Simulation summary

[optB88-vdW] GeBiSbSe4 in I-4m2, tetragonal (remark: doubtful: it includes the strain energy of another functional's geometry): E_form = -0.17 eV per atom
[PET-OMat-S+D3(BJ) (machine-learned potential)] Sc4InN5 in C2/m: isotropic shear modulus μ (Hill approximation) = 135.8 GPa, Hill Young's modulus EH = 331.8 GPa